Calculated properties

When a (1 0 0)-oriented CrCuBaAs2 surface in I-4m2, #119 (film thickness 8.1 Å) is calculated with LDA, the DOS within ~0.2 eV of E_F is 0.492 states/eV per atom, the spin polarization ratio near the Fermi energy is 66.08 % and the largest single-site spin moment (m_max) is 2.730 Bohr magnetons.